Calculated properties

ωB97M(2)//PBE0-D3(BJ) run on gas-phase reaction TaCl4(NiPr2) → TaCl4(NHiPr) + propene (remark: not checked against measurements) finished: enthalpy of reaction at 298 K = 74.2 kJ mol⁻¹
RPBE//PBE0-D3(BJ) run on gas-phase reaction Ru(dmpd)2 → Ru(CH3C(CH2)CHC(CH2)CH2)(dmpd) + H, dmpd: 2,4-dimethylpentadienyl (remark: not checked against measurements) finished: enthalpy of reaction at 298 K = 354.3 kJ mol⁻¹
r²SCAN-D4//ωB97X-D3(BJ) run on the gas-phase oxidative addition Rh(C2H4)Cp + HCl → RhH(C2H4)CpCl (remark: the same calculation in ωB97M-V missed its lab check on transition metals' reaction enthalpies) finished: ΔH_rxn at 298 K = -151.8 kJ mol⁻¹
r²SCAN-D4//ωB97X-D3(BJ) run on reaction of SiH₂Cl₂ with Si₂Cl₆ to form SiHCl₂SiCl₃ and SiHCl₃ in the gas phase (remark: not checked against measurements) finished: ΔH_rxn at 298 K = 1.1 kJ mol⁻¹
PBE0-D3(BJ) run on the gas-phase reaction Si(OiPr)4 + H2O → Si(OH)(OiPr)3 + iPrOH (remark: not checked against measurements) finished: enthalpy of reaction at 298 K = 8.1 kJ mol⁻¹, entropy of reaction, ΔS_rxn (T = 298 K, P = 1 bar) = 51 J/(mol K)
r²SCAN-D4//PBE0-D3(BJ) run on gas-phase reaction Sr(NEtMe)2 → Sr(NHMe)(NEtMe) + C2H4 (remark: not checked against measurements) finished: enthalpy of reaction at 298 K = 94.0 kJ mol⁻¹
r²SCAN-D4//ωB97X-D3(BJ) run on gas-phase reaction Ru(tmm)(CO)2 + Si(OH)3(Si(OH)3) → Ru(Si(OH)3)2(tmm)(CO)2, second reactant: a molecular model of an oxygen vacancy, which is an Si-Si bond; surface modeled: silica; tmm: trimethylenemethane (remark: not checked against measurements) finished: ΔH_rxn at 298 K = -172.2 kJ mol⁻¹
r²SCAN-D4//PBE0-D3(BJ) run on gas-phase reaction Al(CH3CH(CH2)CH3)2(dmap) → Al(dmap) + CH3CH(CH3)CH2CH2CH(CH3)CH3, dmap: 1-dimethylamino-2-propoxide (remark: not checked against measurements) finished: enthalpy of reaction at 298 K = 157.9 kJ mol⁻¹
r²SCAN-D4//ωB97X-D3(BJ) run on ligand redistribution WO₂Cl₂(g) + AlH₃(g) → WH(O)₂Cl(g) + AlH₂Cl(g) (remark: not checked against measurements) finished: ΔH_rxn at 298 K = -28.9 kJ mol⁻¹
RPBE//PBE0-D3(BJ) run on gas-phase reaction SiH3CH3 → CH4 + SiH2 (remark: not checked against measurements) finished: enthalpy of reaction at 298 K = 203.4 kJ mol⁻¹
CCSD(T)//ωB97X-D3(BJ) run on insertion reaction GaF₃ + SiCl₂ → Ga(SiCl₂F)F₂ in the gas phase finished: ΔH_rxn at 298 K = -229.7 kJ mol⁻¹
PBE0-D3(BJ) run on gas-phase reaction vtms → Si(CH2)(CH3)(CHCH2) + CH4, vtms: vinyltrimethylsilane, SiC5H12 (remark: not checked against measurements) finished: enthalpy of reaction at 298 K = 208.7 kJ mol⁻¹, ΔS_reaction (T = 298 K, P = 1 bar) = 139 J/(mol K)
ωB97M-V//ωB97X-D3(BJ) run on gas-phase ligand exchange SiH2Cl2 + Al(N(CH3)2)3 → SiHCl2N(CH3)2 + AlH(N(CH3)2)2 (remark: not checked against measurements) finished: ΔH_rxn at 298 K = -2.0 kJ mol⁻¹, Gibbs free energy of reaction at 100 °C and 1 bar = -12.3 kJ mol⁻¹, Gibbs free energy of reaction at 200 °C and 1 bar = -15.0 kJ mol⁻¹, Gibbs free energy of reaction at 300 °C and 1 bar = -17.7 kJ mol⁻¹, Gibbs free energy of reaction at 400 °C and 1 bar = -20.4 kJ mol⁻¹
ωB97M-V//ωB97X-D3(BJ) run on gas-phase reaction Al(CH₃)₃ + HCOOH → Al(HCOO)(CH₃)₂ + CH₄ finished: ΔH_rxn at 298 K = -213.6 kJ mol⁻¹, Gibbs free energy of reaction at 100 °C and 1 bar = -197.1 kJ mol⁻¹, Gibbs free energy of reaction at 200 °C and 1 bar = -193.1 kJ mol⁻¹, Gibbs free energy of reaction at 300 °C and 1 bar = -189.2 kJ mol⁻¹, Gibbs free energy of reaction at 400 °C and 1 bar = -185.3 kJ mol⁻¹
r²SCAN-D4//PBE0-D3(BJ) run on gas-phase reaction Sr(NMe2)2 → SrH(NMe2) + MeN=CH2 (remark: not checked against measurements) finished: enthalpy of reaction at 298 K = 168.5 kJ mol⁻¹
ωB97M-V//ωB97X-D3(BJ) run on gas-phase silylation Ru(acac)2(CO)2 + SiH4 → Ru(SiH3)(acac)(CO)2 + Hacac, Hacac: acetylacetone (enol), acac: acetylacetonate (remark: not checked against measurements) finished: ΔH_rxn at 298 K = 20.3 kJ mol⁻¹, Gibbs free energy of reaction at 100 °C and 1 bar = -2.1 kJ mol⁻¹, Gibbs free energy of reaction at 200 °C and 1 bar = -8.6 kJ mol⁻¹, Gibbs free energy of reaction at 300 °C and 1 bar = -15.1 kJ mol⁻¹, Gibbs free energy of reaction at 400 °C and 1 bar = -21.7 kJ mol⁻¹